First-principles data

Zn(C2H5)2 adsorbed on Mo(110) already carrying 8.0 Cl adatoms per square nanometre, surface cell area 1.12 nm² / rev-vdW-DF2 (remark: the layer rearranges into a higher form than its reference, and a lower one may exist) / shortest Zn-Mo distance (adsorbate Zn, surface Mo) 2.79 Å / shortest C-Mo distance (adsorbate C, surface Mo) 2.32 Å / shortest H-Mo distance (adsorbate H, surface Mo) 1.98 Å / max. Zn-C bond length (adsorbate) 2.17 Å / r_max(C–C), adsorbate-internal bonds 1.53 Å / intra-adsorbate C–H bond length 1.17 Å